PBE0-D3(BJ)//ωB97X-D3(BJ) predicts that the gas-phase ion-pair formation e⁻ + W(OMe)2 → W(OMe)⁺ + OCH3⁻ + e⁻ (remark: not checked against measurements; a ground state's spin is unsure) has a thermochemical threshold Eth(0 K) of 10.48 eV.

B2GP-PLYP-D3(BJ)//ωB97X-D3(BJ) predicts that the gas-phase dissociative electron attachment e⁻ + Ti(OH)4 → Ti(OH)3 + OH⁻ (remark: not checked against measurements) has a thermochemical threshold Eth(0 K) of 2.79 eV.

CCSD(T)//ωB97X-D3(BJ) gives the gas-phase dissociative ionization e⁻ + tBuCHO → CH3C(CH2)(CH3)CHO + H⁺ + 2 e⁻ (parent molecule: 2,2-dimethylpropanal) a thermochemical threshold Eth(0 K) of 17.91 eV.

r2SCAN-D4//ωB97X-D3(BJ) gives the dissociative (e,2e) reaction of gas-phase GaH2(NiPr2) leading to neutral GaH(NiPr2) and the H⁺ ion (remark: not checked against measurements) a thermochemical threshold Eth(0 K) of 16.95 eV.

PBE0-D3(BJ)//ωB97X-D3(BJ) gives the gas-phase dissociative electron attachment e⁻ + c-C4H2F6 → C4H2F5⁻ (SMILES F[C]1CC(F)(F)C1(F)F) + F (parent molecule: 1,1,2,2,3,3-hexafluorocyclobutane) (remark: not checked against measurements) a thermochemical threshold Eth(0 K) of 3.29 eV.

r2SCAN-D4//ωB97X-D3(BJ) gives gas-phase dissociative attachment (e + SiH(OH)2 → OH + SiH(OH)⁻) (remark: not checked against measurements) a thermochemical threshold Eth(0 K) of 3.59 eV.

r2SCAN-D4//ωB97X-D3(BJ) gives the MoCl2 + Br⁻ channel of DEA to gaseous MoCl2Br (remark: not checked against measurements) a thermochemical threshold Eth(0 K) of 0.13 eV.

r2SCAN-D4//ωB97X-D3(BJ) predicts that the gas-phase ion-pair formation e⁻ + SnEtCl2 → SnEtCl⁺ + Cl⁻ + e⁻ (remark: not checked against measurements) has a thermochemical threshold Eth(0 K) of 7.16 eV.

r2SCAN-D4//ωB97X-D3(BJ) gives the gas-phase dissociative ionization e⁻ + BEt → B + C2H5⁺ + 2 e⁻ (remark: not checked against measurements) a thermochemical threshold Eth(0 K) of 11.77 eV.

B2GP-PLYP-D3(BJ)//ωB97X-D3(BJ) gives the gas-phase dissociative ionization e⁻ + SiS → Si⁺ + S + 2 e⁻ (remark: not checked against measurements) a thermochemical threshold Eth(0 K) of 14.18 eV.

ωB97M-V//ωB97X-D3(BJ) predicts that the gas-phase ion-pair formation e⁻ + Ru(EtCp)Et(CO)2 → RuEt(CO)2⁺ + EtCp⁻ + e⁻ (remark: not checked against measurements) has a thermochemical threshold Eth(0 K) of 9.07 eV.

CCSD(T)//ωB97X-D3(BJ) gives the gas-phase dissociative ionization e⁻ + GaH2(OMe) → GaH(OMe)⁺ + H + 2 e⁻ (remark: not checked against measurements) a thermochemical threshold Eth(0 K) of 10.46 eV.

B2GP-PLYP-D3(BJ)//ωB97X-D3(BJ) gives the gas-phase dissociative ionization e⁻ + ZnMe(SiH3) → Zn(SiH3)⁺ + CH3 + 2 e⁻ (remark: not checked against measurements) a thermochemical threshold Eth(0 K) of 9.73 eV.

B2GP-PLYP-D3(BJ)//ωB97X-D3(BJ) gives the electron-induced dipolar dissociation of gaseous Te(CF3)Cl into Cl⁻ and Te(CF3)⁺ (remark: not checked against measurements) a thermochemical threshold Eth(0 K) of 8.18 eV.

CCSD(T)//ωB97X-D3(BJ) gives the gas-phase dissociative electron attachment e⁻ + GaHBr2 → GaBr2⁻ + H (remark: not checked against measurements) a thermochemical threshold Eth(0 K) of 0.06 eV.

ωB97M-V//ωB97X-D3(BJ) predicts that the gas-phase dissociative electron attachment e⁻ + C3F8 → i-C3F7⁻ + F (parent molecule: octafluoropropane) (remark: not checked against measurements) has a thermochemical threshold Eth(0 K) of 2.42 eV.

B2GP-PLYP-D3(BJ)//ωB97X-D3(BJ) gives the gas-phase dissociative electron attachment e⁻ + MoH5 → MoH4 + H⁻ (remark: not checked against measurements) a thermochemical threshold Eth(0 K) of 1.56 eV.

r2SCAN-D4//ωB97X-D3(BJ) predicts that the gas-phase dissociative ionization e⁻ + RuF → Ru + F⁺ + 2 e⁻ (remark: not checked against measurements; includes a large, rough spin-orbit shift; an atom's spin-orbit lowering may be too small) has a thermochemical threshold Eth(0 K) of 21.91 eV.

B2GP-PLYP-D3(BJ)//ωB97X-D3(BJ) predicts that the gas-phase dissociative ionization e⁻ + SiF(OMe)2 → SiF(OMe) + OCH3⁺ (rearranged) + 2 e⁻ (remark: not checked against measurements) has a thermochemical threshold Eth(0 K) of 10.02 eV.

CCSD(T)//ωB97X-D3(BJ) gives gas-phase dissociative attachment (e + AsH(NH2) → NH2 + AsH⁻) (remark: not checked against measurements) a thermochemical threshold Eth(0 K) of 1.66 eV.

r2SCAN-D4//ωB97X-D3(BJ) predicts that the gas-phase dissociative ionization e⁻ + TiF4(NCMe) → TiF3(NCMe) + F⁺ + 2 e⁻ (NCMe: acetonitrile) (remark: not checked against measurements) has a thermochemical threshold Eth(0 K) of 23.23 eV.

ωB97M-V//ωB97X-D3(BJ) predicts that the gas-phase dissociative ionization e⁻ + HfF2 → HfF + F⁺ + 2 e⁻ (remark: not checked against measurements; the spin-orbit correction may lower a closed shell slightly too much) has a thermochemical threshold Eth(0 K) of 24.14 eV.

B2GP-PLYP-D3(BJ)//ωB97X-D3(BJ) predicts that gas-phase dissociative attachment (e + In(CF3)2 → CF3 + In(CF3)⁻) (remark: not checked against measurements) has a thermochemical threshold Eth(0 K) of 0.00 eV.

r2SCAN-D4//ωB97X-D3(BJ) predicts that the electron-induced cleavage of a free CF3CF2CH3 molecule into neutral CH3CF2, the CF3⁺ fragment ion and 2 outgoing electrons (parent molecule: 1,1,1,2,2-pentafluoropropane) has a thermochemical threshold Eth(0 K) of 12.85 eV.